DFT results

With vdW-DF2, we obtain for NaBaScWO6 in F-43m a lowest optical phonon at the zone centre (negative if imaginary) of -37.22 cm⁻¹.